formula; space group; system; functional; remark; result; experiment
Ti₃Nb₃Al₂C₄; P3m1, trigonal; +2% uniaxial strain along [11-20], other dimensions held; PBE; -; density of states within about 0.4 eV of the Fermi energy 0.329 states/eV per atom; -
TiSi₃O₈; P3m1, trigonal; -; r2SCAN; -; directional harmonic mean hole mass ⟨1/m_h*⟩⁻¹ 1.483 m0; -
LaScB2O6; R-3; -0.75% uniaxial strain along [11-20]; SCAN; -; "energy difference ΔE with respect to the unstrained lattice 0.357 meV per atom; uniaxial normal stress (compression negative) -1.170 GPa"; -
Ni; Fm-3m; -; r2SCAN; -; "density of states within about 0.2 eV of the Fermi energy 1.274 states/eV per atom; ⟨v_F⟩ 3.447 10⁵ m/s; spin polarisation near the Fermi level -77.51 %; G_Hill 105.9 GPa; VRH-averaged elastic modulus E 273.4 GPa; elastic stiffness coefficient c11 308.1 GPa"; shear modulus = 78 GPa (approximate value), Young's modulus = 200 GPa (annealed), C11 = 246.5 GPa (cubic, single crystal, 298 K)
HfW2S3Se3; -; sheet, +1% biaxial strain in its plane; PBEsol; without LO-TO splitting; highest phonon wavenumber at q = 0 (without LO–TO splitting) 401 cm-1; -
RuCo; Cmmm, orthorhombic; -; PBEsol; -; formation energy per atom 0.42 eV/atom; -
Li₂BiNbO₆; R3, rhombohedral; -1.5% biaxial strain in the (0001) plane; PBEsol; -; electron effective mass 0.76 m0; -
ordered Ga₀.₂₅Al₀.₇₅As; Pm, monoclinic; +0.75% shear strain between [001] and [100]; PBE; -; electron effective mass 0.10 m0; -